Computed values

HgGeTeO₆ [P312] by r²SCAN => volume 12.4 Å³/atom